Calculated properties

compound; symmetry; theory; bulk-to-shear modulus ratio; longitudinal speed of sound [km/s]; S-wave velocity VS [km/s]; mean sound speed [km/s]; characteristic Debye temperature Θ [K]; minimum lattice contribution to the thermal conductivity [W/mK]
yttrium bismuth oxide YBiO4; C2/c; DFT-r2SCAN; 2.39; 5.36; 2.78; 3.11; 392; 1.1